DFT results

LAK gives tetragonal SrC2 (I4/mmm) (-3% biaxial strain in the (001) plane) a theoretical smallest direct gap of 2.751 eV.